Calculated properties

When a wurtzite-type Al₀.₆₇Sc₀.₃₃N(0001) capacitor with N-terminated ZrN(111) electrodes at zero bias (t = 8 cation layers, ordered zigzag chains of minority cations, ZrN (B1) strained to film, monodomain, abrupt interfaces, layers numbered along +P) is calculated with r2SCAN+rVV10 (remark: not checked against measurements; an electrode reconstructed), the mean cation Bader charge in cation plane 7 is 2.23 e and the mean cation Bader charge in cation plane 8 is 2.24 e.
We ran HISS on the Ge_Si–Hᵢ pair in diamond cubic silicon (net spin moment: 0 μB for charge +1, 1 μB for charge 0) (remark: one charge is never the lowest (negative U)) and found that its mass-weighted displacement ΔQ between the charge states (+1/0) is 0.85 amu^½ Å and its largest displacement of an atom between the charge states (+1/0) is 0.08 Å.
We ran DD-r2SCAN on Auᵢ in alpha-aluminium oxide [R3̄c] (net spin moment: 1 μB for charge 0, 0 μB for charge -1) (remark: one charge is never the lowest (negative U); one vibration describes it poorly; such barriers missed their lab check, and real ones can be far lower) and found that its classical capture barrier from the configuration-coordinate curves (electron capture at charge 0) is 1.76 eV and its Marcus capture barrier (electron capture at charge 0) is 0.50 eV.
When the dissociation of adsorbed H₂ into 2 H adatoms on Ru(101̄5) with C₂H₅ preadsorbed at 5.9 nm⁻² (A = 1.35 nm²) is calculated with optB88-vdW//rev-vdW-DF2 (remark: not checked against measurements; the layer rearranges into a lower form than its reference; it may split as it lands; the search may have missed a lower arrangement of the layer), the reaction energy (each species adsorbed separately) is -0.85 eV.